Simulation summary

Crystal & Space group & Method & Remark & Result & experiment \\
\hline
InAgSe2 & P2/m & DFT (LDA) & doubtful: it includes the strain energy of another functional's geometry & formation energy from the elements -0.28 eV per atom & InAgSe2 (I-42d): formation enthalpy -241.8 kJ/mol \\
Ga4Al3N3Sb4 & R3m & DFT-PBEsol & - & polycrystalline shear modulus in the Voigt-Reuss-Hill approximation 12.72 GPa; polycrystalline Young's modulus (Hill) 35.54 GPa; elastic constant C11 61.20 GPa; elastic constant C12 42.85 GPa; elastic constant C13 57.70 GPa; elastic constant C33 136.1 GPa & - \\